Simulation summary

Formula & Symmetry & Method & Result \\
\hline
Al₂₀Nb₂Pr & Fd-3m & r2SCAN & D_calc 3.62 g/cm^3; DOS at E_F 0.315 per eV per atom \\
CuLiO₂ & C2/m & r²SCAN+U+rVV10 & D_calc 4.50 g/cm^3; energy above the convex hull of competing phases 45 meV/atom \\